gas-phase dissociation SnMe(OH)3 → SnMe(OH)2 + OH by PBE0-D3(BJ)//ωB97X-D3(BJ) (remark: not checked against measurements) → 0 K bond dissociation energy 3.77 eV
the gas-phase dissociation GaMe2(OAc) → GaMe2 + OAc by r²SCAN-D4//ωB97X-D3(BJ) (remark: not checked against measurements) → 0 K bond dissociation energy 4.67 eV
unimolecular gas-phase decomposition of GaCl(OH) to GaCl + OH by PBE0-D3(BJ)//ωB97X-D3(BJ) (remark: not checked against measurements) → 0 K bond dissociation energy 2.04 eV
unimolecular gas-phase decomposition of VCl₃(SH) to VCl₃ + SH by ωB97M-V//ωB97X-D3(BJ) (remark: not checked against measurements; unsure, as CCSD(T) disagrees) → 0 K bond dissociation energy 2.02 eV
gas-phase dissociation 1-C4F8 → CF3CF2CFCF + F, parent molecule: octafluoro-1-butene by ωB97M-V//ωB97X-D3(BJ) (remark: not checked against measurements) → 0 K bond dissociation energy 5.49 eV
gas-phase dissociation AlCpH2 → AlCpH + H by ωB97M-V//ωB97X-D3(BJ) (remark: not checked against measurements) → 0 K bond dissociation energy 3.40 eV
removal of one iodine atom from an isolated NiOI molecule to leave NiO by CCSD(T)//ωB97X-D3(BJ) (remark: not checked against measurements) → 0 K bond dissociation energy 2.07 eV
removal of one oxygen atom from an isolated BO(OH) molecule to leave B(OH) by B2GP-PLYP-D3(BJ)//ωB97X-D3(BJ) (remark: not checked against measurements) → 0 K bond dissociation energy 7.72 eV